First-principles data

PBEsol predicts that wurtzite-type AlN containing Zr at 6.25% of cation sites and charge-balancing cation vacancies at 2.08% of cation sites (stress-free, one quasi-random Al44Zr3N48 cell) (remark: the same calculation in r2SCAN+rVV10 missed its lab check) has an electromechanical coupling kt² of 13.0 %.
ωB97X-D3(BJ) gives the gas-phase reaction MoOF4 + C6H5OH → MoO(OC6H5)F3 + HF (second reactant: a molecular model of a phenolic hydroxyl; surface modeled: an oxidised carbon mask, or a resist) a Mo-O distance (new bond in the first product) of 1.85 Å, a Mo-O Mayer bond order (new bond in the first product) of 1.00, a Hirshfeld charge on the Mo in the first product of 1.06 e, a H-F distance (new bond in the second product) of 0.93 Å and a H-F Mayer bond order (new bond in the second product) of 0.97.
ωB97M-V//ωB97X-D3(BJ) gives dissociative ionization of gaseous Nb(SH)5 to Nb(SH)4⁺ + SH + 2e⁻ by electron impact (remark: not checked against measurements) a thermochemical threshold energy at 0 K of 9.28 eV.
binary-encounter-Bethe (BEB) theory on Hartree-Fock orbitals with an ωB97M-V threshold predicts that gaseous AlCl3 (name: aluminium trichloride) (remark: not checked against measurements) has an electron-impact ionization rate coefficient (Maxwellian electrons, kT = 2 eV) of 1.3e-16 m³/s, an electron-impact ionization rate coefficient (Maxwellian electrons, kT = 3 eV) of 1.5e-15 m³/s, an electron-impact ionization rate coefficient (Maxwellian electrons, kT = 5 eV) of 1.3e-14 m³/s and an electron-impact ionization rate coefficient (Maxwellian electrons, kT = 10 eV) of 7.5e-14 m³/s.
rev-vdW-DF2 predicts that the reaction Ti(CH3NCH2)(N(CH3)2)2(Cp)* → Ti(N(CH3)2)2(Cp)* + CH3NCH2* on Al-terminated Al3Ti(110) has a Ti-N distance in the transition state (breaking bond) of 2.87 Å, a magnitude of the transition state's imaginary frequency (rigid slab) of 39 cm-1, a net Bader charge on the adsorbate in the transition state of -2.00 e and a zero-point correction to the forward barrier of -0.02 eV.
harmonic transition-state theory on r2SCAN+rVV10//rev-vdW-DF2 predicts that the formation of Al(Cp)* and CH3CH(CH2)CH3* from Al(CH3CH(CH2)CH3)(Cp)* over the mixed Al/Sc-terminated (111) facet of Al3Sc (remark: the same calculation in rev-vdW-DF2 missed its lab check on barriers) has a log10 of the forward rate constant in s⁻¹ (200 °C) of 5.7, a log10 of the forward rate constant in s⁻¹ (300 °C) of 6.9, a log10 of the forward rate constant in s⁻¹ (400 °C) of 7.8 and a log10 of the backward rate constant in s⁻¹ (300 °C, per site at unit coverages) of 4.9.
r2SCAN predicts that wurtzite GaN doped with 33.3% Y on the cation sites ((0001) film at +2% biaxial strain, one quasi-random Ga32Y16N48 cell) (remark: not checked against measurements) has a longitudinal sound speed along c at open circuit of 6.46 km/s.
RPBE//rev-vdW-DF2 predicts that the reaction C2H5* → C2H4* + H* on Si/Ti-terminated Ti5Si3(0001) (remark: not checked against measurements; its magnetic state may differ from rev-vdW-DF2's; the program warned about an electronic state) has a reaction energy (each species adsorbed separately) of -0.59 eV.